DFT results

Within r²SCAN, TlReO4 (Cmc2_1) is found to have a ρ_calc of 6.76 g/cc, a decomposition energy ΔE_d (compound minus competing phases) of 19 meV per atom and an E_coh of 5.14 eV per atom. When TlReO4 (phase not stated) is measured, the density is 6.89 g/cm³. Na2CdCl4 (Pbam) was studied in r2SCAN+rVV10, where its ρ_calc equals 3.10 g/cc, its decomposition energy ΔE_d (compound minus competing phases) equals 3 meV per atom and its E_coh equals 3.10 eV per atom.